Simulation summary

r2SCAN meta-GGA run on MnAsS3, sheet (remark: not the ground state) finished: density of states within about 0.4 eV of the Fermi level = 0.488 states/eV per atom, spin polarisation near the Fermi level = 0.28 %
DFT (PBEsol) run on HfTiSi2 (P21/m), Sc substituting for Hf, under -0.8% of biaxial strain in the (001) plane (on the ordered crystal's own axes), 25% Sc finished: density of states within about 0.4 eV of the Fermi level = 0.399 states/eV per atom
DFT (PBEsol) run on tetragonal BaTi2As2O (P4/mmm, #123), neutral As monovacancy, calculated in a cell of 24 atoms finished: density of states within about 0.4 eV of the Fermi level = 0.688 states/eV per atom
optB88-vdW run on rhombohedral ordered Sn0.25Si0.25Ge0.5 (R3m, #160) finished: density of states within about 0.4 eV of the Fermi level = 0.083 states/eV per atom
DFT-LDA run on monoclinic HfWO5 (Pm, #6), Cl substitutional on O (site 5 of 5), substituted fraction x = 1/20 finished: density of states within about 0.4 eV of the Fermi level = 0.074 states/eV per atom
DFT (PBEsol) run on orthorhombic AuSn (Cmcm, #63), neutral Au-on-Sn antisite defect, biaxially strained by -1.5% in the (11-20) plane, cell of 32 atoms finished: density of states within about 0.4 eV of the Fermi level = 0.363 states/eV per atom
DFT-LDA run on orthorhombic HfSi5C4Ge2 (Pmm2, #25) finished: density of states within about 0.4 eV of the Fermi level = 0.188 states/eV per atom
BLYP run on monoclinic ordered Zr0.5Ti0.5N (C2/m, #12) finished: density of states within about 0.4 eV of the Fermi level = 0.420 states/eV per atom